Calculated properties

## LiPb$_{2}$O$_{6}$I (Fm$\bar{3}$m, cubic), +1.5% biaxial strain in the (111) plane
HSE06@PBE results
calculated smallest valence-to-conduction band gap at the same k-point: 3.920 eV